DFT results

Task: estimate the GGA-PBEsol result for hafnium mononitride (P6$_{3}$mc).
Answer: DOS at the Fermi level 0.709 states/eV per atom and relative total energy (P63/mmc phase taken as zero) 510.6 meV/atom

Q: What does GGA-PBE give for TiWAl6 (P4/mmm)?
A: The DOS at the Fermi level is 0.369 states/eV per atom.

Q: What does LDA give for RuWO$_{5}$ (Amm2) (biaxial ε$_{∥}$ = -0.75%, (100) plane)?
A: The DOS at the Fermi level is 0.254 states/eV per atom.

Q: What does GGA-PBE give for Sn$_{2}$Ge$_{3}$C$_{3}$ (Pm)?
A: The DOS at the Fermi level is 0.360 states/eV per atom.

Task: estimate the LAK result for tetragonal Pd2CeSi2 (I4/mmm) (biaxially strained by -2.4% in the (001) plane).
Answer: DOS at the Fermi level 0.941 states/eV per atom

Q: What does GGA-PBEsol give for BaSnO2S (P4/mmm) (at 2.5 GPa)?
A: The DOS at the Fermi level is 0.110 states/eV per atom.

Q: What does LDA give for LaYPt$_{4}$Si$_{4}$ (P4mm)?
A: The DOS at the Fermi level is 0.521 states/eV per atom.

Q: What does rVV10 give for Ge2Ga2Te5 (P-3m1) (on the lattice of Ge2Sb2Te5)?
A: The DOS at the Fermi level is 0.441 states/eV per atom.

Task: estimate the GGA-PBEsol result for molybdenum phosphide (P6$_{3}$/mmc) (biaxial ε$_{∥}$ = +3%, (0001) plane).
Answer: DOS at the Fermi level 0.420 states/eV per atom, mean carrier speed at the Fermi energy 5.898 10⁵ m/s, energy difference ΔE with respect to the unstrained lattice 28.20 meV/atom and mean in-plane stress σ$_{∥}$ (positive = tensile) 10.01 GPa

Q: What does LDA give for TaSTe (P$\bar{6}$m2)?
A: The DOS at the Fermi level is 1.395 states/eV per atom.

Q: What does optB88-vdW give for ZrMoP (P-62m)?
A: The DOS at the Fermi level is 0.434 states/eV per atom.

Q: What does WC give for Ga$_{2}$NP (P3m1) (biaxial ε$_{∥}$ = +3%, (0001) plane)?
A: The DOS at the Fermi level is 0.081 states/eV per atom.

Q: What does vdW-DF-C09 give for TaIrAl$_{2}$ (I$\bar{4}$m2)?
A: The DOS at the Fermi level is 0.558 states/eV per atom and the mean carrier speed at the Fermi energy is 3.496 10⁵ m/s.

Task: estimate the WC result for niobium metal (Fm$\bar{3}$m).
Answer: DOS at the Fermi level 1.468 states/eV per atom and mean carrier speed at the Fermi energy 5.236 10⁵ m/s

Q: What does GGA-PBEsol give for gallium(III) arsenide (P6$_{3}$/mmc)?
A: The DOS at the Fermi level is 0.406 states/eV per atom.

Task: estimate the GGA-PBE result for Pd5Co3Ni2 (Cmmm).
Answer: DOS at the Fermi level 1.402 states/eV per atom, spin polarization P close to the Fermi level -79.06 % and largest local magnetic moment (spin contribution) 2.006 μB

Task: estimate the r2SCAN+D3(BJ)-ATM result for La$_{2}$TiGaO$_{6}$ (P4/mmm).
Answer: DOS at the Fermi level 0.271 states/eV per atom and largest local magnetic moment (spin contribution) 0.411 μB

Task: estimate the GGA-PBEsol result for TiV (Cmmm).
Answer: DOS at the Fermi level 2.072 states/eV per atom and mean carrier speed at the Fermi energy 2.975 10⁵ m/s

Task: estimate the vdW-DF-C09 result for FeCoPtNi (Pmmm).
Answer: DOS at the Fermi level 0.718 states/eV per atom, mean carrier speed at the Fermi energy 3.710 10⁵ m/s, spin polarization P close to the Fermi level -29.78 % and largest local magnetic moment (spin contribution) 2.755 μB

Q: What does GGA-PBEsol give for SrCaCd$_{4}$Sb$_{4}$ (P$\bar{3}$m1) (biaxial ε$_{∥}$ = +1%, (0001) plane)?
A: The DOS at the Fermi level is 0.024 states/eV per atom, the energy difference ΔE with respect to the unstrained lattice is 1.424 meV/atom and the mean in-plane stress σ$_{∥}$ (positive = tensile) is 0.874 GPa.

Task: estimate the GGA-PBEsol result for L12 Pt$_{3}$Ga.
Answer: DOS at the Fermi level 0.654 states/eV per atom, mean carrier speed at the Fermi energy 3.450 10⁵ m/s, Hill-averaged shear modulus G$_{H}$ 94.49 GPa, Young's modulus E in the Hill approximation 251.8 GPa, stiffness matrix element C11 347.4 GPa and stiffness matrix element C12 201.6 GPa

Task: estimate the LDA result for NbMoS$_{2}$Se$_{2}$ (P$\bar{6}$m2) (at p = 6 GPa).
Answer: DOS at the Fermi level 0.543 states/eV per atom

Q: What does GGA-PBEsol give for MnCoF$_{4}$ (Cmmm) (+1.6% strain applied along the [100] axis)?
A: The DOS at the Fermi level is 0.284 states/eV per atom, the spin polarization P close to the Fermi level is 100 %, the largest local magnetic moment (spin contribution) is 4.482 μB, the energy difference ΔE with respect to the unstrained lattice is 0.885 meV/atom and the uniaxial stress (tension positive) is 2.143 GPa.

Task: estimate the GGA-PBE result for aluminum.
Answer: DOS at the Fermi level 0.418 states/eV per atom and mean carrier speed at the Fermi energy 14.35 10⁵ m/s